{"formula": "In5P3Sb2", "sg": "Cm, no. 8", "case": "+2.4% biaxial strain parallel to (001)", "xc": "PBEsol", "largest P–ligand distance in the first coordination shell [angstrom]": 2.621, "perpendicular strain ε⊥ along the (001) normal [%]": -2.234}
{"formula": "Ba2Fe4P3Br3", "sg": "Amm2, no. 38", "case": "uniaxial [100] strain of +3%", "xc": "PBEsol", "largest P–ligand distance in the first coordination shell [angstrom]": 2.293, "average Poisson strain [%]": -1.136}
{"formula": "In2Ga3AlP6", "sg": "Cm", "case": "+1.6% biaxial strain in the (100) plane", "xc": "PBEsol", "largest P–ligand distance in the first coordination shell [angstrom]": 2.558, "perpendicular strain ε⊥ along the (100) normal [%]": -1.008}
{"formula": "MnP-type FeP", "sg": "Pnma, no. 62", "xc": "PBEsol", "largest P–ligand distance in the first coordination shell [angstrom]": 2.571}
{"formula": "Ga8P3As5", "sg": "P2, no. 3", "case": "uniaxial [100] strain of -0.75%", "xc": "r2SCAN", "largest P–ligand distance in the first coordination shell [angstrom]": 2.381, "average Poisson strain [%]": 0.164}
{"formula": "Zn3PAs", "sg": "Cmme", "case": "at 8 GPa", "xc": "r2SCAN", "largest P–ligand distance in the first coordination shell [angstrom]": 2.387, "volume change [%]": -8.392}
{"formula": "In2GaP3", "sg": "Imm2, no. 44", "xc": "LDA", "largest P–ligand distance in the first coordination shell [angstrom]": 2.526}
{"formula": "In5GaAs2P4", "sg": "P1, no. 1", "xc": "PBEsol", "largest P–ligand distance in the first coordination shell [angstrom]": 2.565}
{"formula": "In3Al3P4As2", "sg": "Cm, no. 8", "case": "+1.6% biaxial strain parallel to (010)", "xc": "PBEsol", "largest P–ligand distance in the first coordination shell [angstrom]": 2.600, "perpendicular strain ε⊥ along the (010) normal [%]": -1.080}
{"formula": "In4GaAlP6", "sg": "Pm", "case": "+3% uniaxial strain along [100]", "xc": "PBE", "largest P–ligand distance in the first coordination shell [angstrom]": 2.624, "average Poisson strain [%]": -0.737}
{"formula": "NbPSe", "sg": "Immm, no. 71", "case": "uniaxial [010] strain of +3%", "xc": "PBEsol", "largest P–ligand distance in the first coordination shell [angstrom]": 2.575, "average Poisson strain [%]": -0.778}
{"formula": "Zn3P2O8", "sg": "C2/c, no. 15", "case": "uniaxial [001] strain of -1.2%", "xc": "PBE", "largest P–ligand distance in the first coordination shell [angstrom]": 1.581, "average Poisson strain [%]": 0.292}
{"formula": "B4P2AsSb", "sg": "Pmm2, no. 25", "case": "uniaxial [001] strain of -1%", "xc": "r2SCAN", "largest P–ligand distance in the first coordination shell [angstrom]": 2.016, "average Poisson strain [%]": 0.197}
{"formula": "Ta2Nb2AsP3", "sg": "C2", "case": "-3% uniaxial strain along [010]", "xc": "PBEsol", "largest P–ligand distance in the first coordination shell [angstrom]": 2.554, "average Poisson strain [%]": 0.791}
{"formula": "WP2", "sg": "C2/m", "case": "+1% biaxial strain in the (100) plane", "xc": "PBEsol", "largest P–ligand distance in the first coordination shell [angstrom]": 2.779, "perpendicular strain ε⊥ along the (100) normal [%]": -0.576}
{"formula": "TaReMo2P4", "sg": "Pmm2, no. 25", "xc": "PBE", "largest P–ligand distance in the first coordination shell [angstrom]": 2.521}